DFT results

Formula  Symmetry  System  Method  Result
CsBa2NiO4  P4/mbm  -  r2SCAN+U  formation energy from the elements -1.93 eV per atom
PtBe2Al  Fm-3m  (100) surface, another cut  DFT-r2SCAN  surface energy σ 1.57 J/m²